DFT results

Task: estimate the PET-OMat-S (machine-learned potential) result for ZnPt2In (space group Pmm2) (on the lattice of MgPt2In).
Answer: lowest q = 0 optical phonon frequency ν_opt (minus sign if imaginary) 23.29 cm⁻¹

Task: estimate the r2SCAN+rVV10 result for Mo₃WS₆Te₂ (space group P3m1, trigonal) (biaxially strained by -1.2% in the (0001) plane).
Answer: lowest q = 0 optical phonon frequency ν_opt (minus sign if imaginary) 18.02 cm⁻¹

Task: estimate the PBEsol result for CuNi₂PdSc₄ (space group R3̄m, rhombohedral) ([0001], [11̄00] shear strain component = +4.5%).
Answer: lowest q = 0 optical phonon frequency ν_opt (minus sign if imaginary) 68.48 cm⁻¹

Task: estimate the PBEsol result for Zr₃HfSc (space group Cm, monoclinic).
Answer: lowest q = 0 optical phonon frequency ν_opt (minus sign if imaginary) 91.58 cm⁻¹

Task: estimate the GAM result for Pt₂PdBaO₆ (space group Cmmm, orthorhombic).
Answer: lowest q = 0 optical phonon frequency ν_opt (minus sign if imaginary) 82.75 cm⁻¹

Q: What does HSE06 give for Al₃RhIr₂ (space group Cmmm, orthorhombic) (biaxially strained by -2% in the (001) plane)?
A: The lowest q = 0 optical phonon frequency ν_opt (minus sign if imaginary) is 116.7 cm⁻¹.

Q: What does GFN1-xTB (tight binding) give for TiV₄C₄ (space group I4/m, tetragonal)?
A: The lowest q = 0 optical phonon frequency ν_opt (minus sign if imaginary) is 186.7 cm⁻¹.

Task: estimate the MACE-MPA-0 (machine-learned potential) result for MnZr₃O (space group Pm3̄m, cubic).
Answer: lowest q = 0 optical phonon frequency ν_opt (minus sign if imaginary) 121.8 cm⁻¹

Task: estimate the PBEsol result for PtIr2Si4 (space group R-3m) (at 3 GPa).
Answer: lowest q = 0 optical phonon frequency ν_opt (minus sign if imaginary) 60.55 cm⁻¹

Q: What does PBEsol give for C15 TiCo2 (space group Fd-3m) (+3% biaxial strain in the (110) plane, other dimensions held)?
A: The lowest q = 0 optical phonon frequency ν_opt (minus sign if imaginary) is -46.89 cm⁻¹.

Q: What does PBEsol give for Au₂Pt (space group C2/m, monoclinic)?
A: The lowest q = 0 optical phonon frequency ν_opt (minus sign if imaginary) is 79.08 cm⁻¹.

Task: estimate the PET-OMAD-S (machine-learned potential) result for Ga₂Ag₂S₃Se (space group C2, monoclinic).
Answer: lowest q = 0 optical phonon frequency ν_opt (minus sign if imaginary) 26.51 cm⁻¹

Q: What does PET-OMat-S+D3(BJ) (machine-learned potential) give for Ga5PSb4 (space group I-4)?
A: The lowest q = 0 optical phonon frequency ν_opt (minus sign if imaginary) is 67.09 cm⁻¹, the Tr(κ_L)/3 at 300 K is 13.49 W/(m·K), the lattice thermal conductivity perpendicular to the c axis at 300 K is 13.77 W/(m·K), the c-axis κ_lat at 300 K is 12.94 W/(m·K) and the average κ_L at 300 K (isotopically pure) is 13.66 W/(m·K).

Q: What does PET-OMat-S (machine-learned potential) give for Ni₂Ti₂Si (space group Immm, orthorhombic)?
A: The lowest q = 0 optical phonon frequency ν_opt (minus sign if imaginary) is 141.8 cm⁻¹.

Q: What does PET-OMAD-S (machine-learned potential) give for NbW₂Ta₂ (space group I4mm, tetragonal)?
A: The lowest q = 0 optical phonon frequency ν_opt (minus sign if imaginary) is 78.84 cm⁻¹.

Task: estimate the r2SCAN result for In₄YN₅ (space group I4̄m2, tetragonal).
Answer: lowest q = 0 optical phonon frequency ν_opt (minus sign if imaginary) 70.64 cm⁻¹

Task: estimate the PET-MAD-S 1.6+D3(BJ) (machine-learned potential) result for Mg₈SeSTe₆ (space group Pm, monoclinic) (uniaxial ε_[010] = +2%, ε_⊥ = 0).
Answer: lowest q = 0 optical phonon frequency ν_opt (minus sign if imaginary) 43.87 cm⁻¹

Q: What does PBEsol give for PdNi₂Cr (space group P4/mmm, tetragonal)?
A: The lowest q = 0 optical phonon frequency ν_opt (minus sign if imaginary) is 165.7 cm⁻¹.

Task: estimate the PET-OMat-S (machine-learned potential) result for MoMn2Pt (space group P4/mmm).
Answer: lowest q = 0 optical phonon frequency ν_opt (minus sign if imaginary) 110.2 cm⁻¹

Task: estimate the PBEsol result for GaIr₂W (space group P4/mmm, tetragonal).
Answer: lowest q = 0 optical phonon frequency ν_opt (minus sign if imaginary) 99.08 cm⁻¹, ab-plane electron-phonon resistivity at 300 K 10.92 μΩ·cm, phonon contribution to the c-axis resistivity at 300 K 9.632 μΩ·cm, dimensionless electron–phonon coupling λ_el-ph 0.505 and conduction-electron mean free path at 300 K 13.22 nm

Q: What does LDA give for Pd₂P (space group Fm3̄m, cubic)?
A: The lowest q = 0 optical phonon frequency ν_opt (minus sign if imaginary) is 166.2 cm⁻¹.

Task: estimate the r2SCAN result for SrBaK₂I₆ (space group R3, rhombohedral) (biaxially strained by -0.5% in the (0001) plane).
Answer: lowest q = 0 optical phonon frequency ν_opt (minus sign if imaginary) 27.24 cm⁻¹, average high-frequency dielectric constant 2.909, static refractive index n(0) averaged over directions 1.705 and birefringence (n_e − n_o) 0.002

Q: What does r2SCAN give for B2AsSb (space group R3m) (+1.5% uniaxial strain along [1-100])?
A: The lowest q = 0 optical phonon frequency ν_opt (minus sign if imaginary) is 115.9 cm⁻¹, the Tr(κ_L)/3 at 300 K is 270.8 W/(m·K), the lattice thermal conductivity perpendicular to the c axis at 300 K is 312.2 W/(m·K), the c-axis κ_lat at 300 K is 187.8 W/(m·K) and the average κ_L at 300 K (isotopically pure) is 350.5 W/(m·K).

Q: What does PBEsol give for Mg₂Ba₂SeS₃ (space group Pmm2, orthorhombic)?
A: The lowest q = 0 optical phonon frequency ν_opt (minus sign if imaginary) is 48.03 cm⁻¹, the average high-frequency dielectric constant is 5.384 and the static refractive index n(0) averaged over directions is 2.320.

Q: What does rev-vdW-DF2 give for SnHf₂Se₆ (space group P3̄m1, trigonal)?
A: The lowest q = 0 optical phonon frequency ν_opt (minus sign if imaginary) is -26.41 cm⁻¹.

Q: What does r2SCAN+rVV10 give for GeV₂S₄Se₂ (space group P3̄m1, trigonal)?
A: The lowest q = 0 optical phonon frequency ν_opt (minus sign if imaginary) is 25.60 cm⁻¹.

Q: What does r2SCAN give for Li2CdSiSe4 (space group I-4) (-0.8% uniaxial strain along [100])?
A: The lowest q = 0 optical phonon frequency ν_opt (minus sign if imaginary) is 58.96 cm⁻¹.

Q: What does PBEsol give for MgNbCo2 (space group P4/mmm)?
A: The lowest q = 0 optical phonon frequency ν_opt (minus sign if imaginary) is 158.5 cm⁻¹.

Q: What does r2SCAN give for Al₂CaB₂O₇ (space group R32, rhombohedral) (under 8 GPa)?
A: The lowest q = 0 optical phonon frequency ν_opt (minus sign if imaginary) is -89.41 cm⁻¹, the average high-frequency dielectric constant is 2.427, the static refractive index n(0) averaged over directions is 1.558 and the birefringence (n_e − n_o) is -0.070.

Task: estimate the PBEsol result for CdMg4S4Se (space group I-4m2) (-4.5% biaxial strain in the (110) plane).
Answer: lowest q = 0 optical phonon frequency ν_opt (minus sign if imaginary) 47.20 cm⁻¹, average high-frequency dielectric constant 4.694 and static refractive index n(0) averaged over directions 2.166

Q: What does HSE06 give for HfZr2Al (space group P4/mmm)?
A: The lowest q = 0 optical phonon frequency ν_opt (minus sign if imaginary) is 143.7 cm⁻¹.

Task: estimate the HISS result for Al₂Ga₂As₃Sb (space group C2, monoclinic) (biaxially strained by -2% in the (001) plane).
Answer: lowest q = 0 optical phonon frequency ν_opt (minus sign if imaginary) 84.80 cm⁻¹